Simulation summary

formula, symmetry, system, method, remark, formation energy [eV per atom]
tetragonal YGaSiGe, P4/mmm, 1/1 SL, r2SCAN, -, -0.4
orthorhombic InAu₂Sb, Amm2, -, r2SCAN, -, -0.1
tetragonal Sc₂HfZrN₄, P4/mmm, 1/1 SL, r2SCAN, -, -2.2
tetragonal LaRuGe, P4/nmm, -, HSE06, -, -0.8
monoclinic CsRbMgCdSb₂, Pm, 2/2 SL, r2SCAN, -, -0.6
rhombohedral BaLa₂Co, R3m, -, MACE-MPA-0 (machine-learned potential), -, -0.1
trigonal Sc₄CuAuZnAl, P3m1, 3/3 SL, HSE06, -, -0.5
monoclinic Ti₈CoIr, P2₁/m, 2/2 SL, LDA, doubtful: it includes the strain energy of another functional's geometry, -0.3
tetragonal BaSrCd₂Bi₂H₂, P4mm, 1/1 SL, PET-OMAD-S (machine-learned potential), -, -0.5
tetragonal Lu₆InPbC₂, P4/mmm, 1/1 SL, mBEEF, doubtful: it includes the strain energy of another functional's geometry, -0.7
TiTaCu, P4/nmm, -, r2SCAN, -, -0.1
UAsS, P4/nmm, -, PET-OMat-S (machine-learned potential), -, -1.1